First-principles data

Formula & Symmetry & Functional & Result & observed \\
\hline
K2MnPt3Se6 & R-3m & r2SCAN+rVV10 & density ρ 6.73 g/cm3; ΔE vs. competing phases 44 meV atom⁻¹; cohesive energy 4.09 eV per atom & - \\
Y2ScAs2 & P4/mbm & DFT-PBE & density ρ 5.43 g/cm3; ΔE vs. competing phases 41 meV atom⁻¹; cohesive energy 4.90 eV per atom; DOS at the Fermi level 0.97 per eV per atom & - \\
Bi2CoMnO6 & C2/c & DFT (r2SCAN) & density ρ 8.84 g/cm3; cohesive energy 4.44 eV per atom & - \\
barium tellurite & R3m & DFT (r2SCAN) & density ρ 5.99 g/cm3; ΔE vs. competing phases 109 meV atom⁻¹; cohesive energy 4.55 eV per atom & - \\
Mn6PtInN2 & Fm-3m & DFT (r2SCAN) & density ρ 8.55 g/cm3; ΔE vs. competing phases 17 meV atom⁻¹; cohesive energy 4.18 eV per atom; DOS at the Fermi level 0.30 per eV per atom & - \\
Li2HgSnSe4 & I-42m & r2SCAN+rVV10 & density ρ 5.23 g/cm3; ΔE vs. competing phases -12 meV atom⁻¹; cohesive energy 3.07 eV per atom & Li2HgSnSe4 (Pmn21): density 5.219 g/cm³ (single crystal, calculated from X-ray cell) \\
LiMn2Zn2P3 & Cm & r2SCAN+rVV10 & density ρ 4.18 g/cm3; ΔE vs. competing phases 38 meV atom⁻¹; cohesive energy 3.32 eV per atom & - \\
Co(OH)2F & P212121 & r2SCAN+U+rVV10 & density ρ 4.32 g/cm3 & - \\
U2IrC2 & I4/mmm & DFT-PBE & density ρ 15.22 g/cm3; ΔE vs. competing phases -52 meV atom⁻¹; cohesive energy 7.46 eV per atom; DOS at the Fermi level 1.63 per eV per atom & - \\
Li2TcCl6 & Cmmm & r2SCAN+rVV10 & density ρ 2.80 g/cm3; ΔE vs. competing phases 225 meV atom⁻¹; cohesive energy 3.27 eV per atom; DOS at the Fermi level 0.29 per eV per atom & - \\
LiInS2 & R32 & DFT-PBE & density ρ 2.64 g/cm3; cohesive energy 3.38 eV per atom & LiInS2 (orthorhombic, Pna21): density 3.54 g/cm³ \\
Cu3Au-type Mn3Sb & - & DFT (r2SCAN) & density ρ 7.31 g/cm3; ΔE vs. competing phases 57 meV atom⁻¹; cohesive energy 3.13 eV per atom; DOS at the Fermi level 0.75 per eV per atom & - \\